PBEsol run on TaNbCN (space group #156), neutral vacancy on the niobium sublattice, 36-atom supercell, referenced to the pure elements finished: formation energy = 3.6 eV
PBEsol run on In4P3Sb (space group Amm2), neutral P-on-Sb antisite, 32-atom cell, from the pure elements finished: formation energy = -0.6 eV